Computed values

Ca2Ti3O8 (C2/m), (110) surface, 10.4 Å film by DFT-PBEsol -> ionization energy 6.08 eV
AgCoCl3, sheet by HSEsol -> ionization energy 7.41 eV
In3As2Sb (110) surface (Cmc2_1, #36), d_slab = 13.0 Å by mTASK -> ionization energy 4.93 eV
MgCd2ZnSe4 (11-20) surface (P3m1, #156), d_slab = 6.3 Å by r²SCAN+D3(BJ) -> ionization energy 6.16 eV
BaV2O6 (010) surface (C2/m, #12), d_slab = 5.6 Å by DFT (r2SCAN) -> ionization energy 7.30 eV
SrCuAs (11-20) surface (P6_3/mmc, #194), d_slab = 8.4 Å by DFT-PBEsol -> ionization energy 3.47 eV
SrBiO2Br (010) surface (P2_1/m, #11), d_slab = 8.5 Å by PBEsol+D3(BJ) -> ionization energy 5.75 eV
Mg2CdS2Se (Cmc21), (010) surface, 10.7 Å film by DFT-PBEsol -> ionization energy 6.20 eV
Zr2N2O (I4/mmm), (101) surface, 3.8 Å film by DFT-PBEsol -> ionization energy 5.18 eV
PbSnSSe (R-3m), (10-10) surface, 3.6 Å film by DFT (r2SCAN) -> ionization energy 4.76 eV
Pb2Cd2SnSe5 (R-3m), (11-20) surface, 4.2 Å film by DFT (r2SCAN) -> ionization energy 5.15 eV
RbReO4 (001) surface (I4_1/a, #88), d_slab = 9.7 Å by BEEF-vdW -> ionization energy 7.86 eV
BiAlO3 (Pcca), (001) surface, 14.7 Å film by WC -> ionization energy 5.43 eV
Sn2NiF6 (P-3, #147), isolated sheet, 1-layer-thick film by TASK -> ionization energy 6.75 eV
MgPb3SnS5 (11-20) surface (R3m, #160), d_slab = 6.1 Å by hybrid DFT (HSE06) -> ionization energy 4.67 eV
Si2GeSn (Ama2), (100) surface, 6.0 Å film, hydrogen-capped by DFT (LDA) -> ionization energy 4.69 eV
ZrTiSe4 (C2/m), sheet, 2 layers by r²SCAN+D3(BJ) -> ionization energy 5.61 eV
HgI2, neutral mercury-site vacancy in a sheet, 24-site supercell by DFT (r2SCAN) (remark: doubtful) -> ionization energy 6.44 eV
YAgOSe (R-3m), (11-20) surface, 5.9 Å film by hybrid DFT (HSE06) (remark: doubtful: the cells may differ in a second way, such as a distortion that only some of them made, so their differences needn't come from the stated change) -> ionization energy 5.34 eV
Ba2MgSeO6 (110) surface (Fm-3m, #225), d_slab = 5.6 Å by r²SCAN+D4 -> ionization energy 5.47 eV
InGa4As4Sb (Imm2), (100) surface, 4.1 Å film by N12 -> ionization energy 4.64 eV
SrAg2S2 (0001) surface (P-3m1, #164), d_slab = 20.7 Å by DFT (r2SCAN) -> ionization energy 4.73 eV
In2Te3 (10-11) surface (R-3c, #167), d_slab = 9.2 Å by HSE03 (remark: doubtful: this k-mesh is coarse for a metal) -> ionization energy 5.70 eV
Cs2SnBr4I2 (100) surface (I4/mmm, #139), d_slab = 4.0 Å by DFT (r2SCAN) -> ionization energy 6.47 eV
Zr3TiS4Se4, isolated sheet by BLYP (remark: doubtful) -> ionization energy 5.28 eV
RbPO3 (001) surface (P2_1/c, #14), d_slab = 12.0 Å by r²SCAN+D3(BJ)-ATM -> ionization energy 6.45 eV
Zn2CdTe3 (100) surface (Cmc2_1, #36), d_slab = 6.6 Å by SG4 -> ionization energy 5.47 eV
ZrSnPtS6 (Cm, #8), isolated sheet, 2L by rVV10 -> ionization energy 6.50 eV
Mg2Cr2O7 (110) surface (C2/m, #12), d_slab = 9.9 Å by DFT (r2SCAN) -> ionization energy 5.21 eV
BaCrO4 (001) surface (Cmcm, #63), d_slab = 11.9 Å by v2-sregTM -> ionization energy 6.92 eV
Rb2PdF6 (111) surface (Fm-3m, #225), d_slab = 14.8 Å by sX-LDA -> ionization energy 9.85 eV
CdHg4Te5 (100) surface (I-4m2, #119), d_slab = 6.9 Å by DFT-PBEsol -> ionization energy 4.91 eV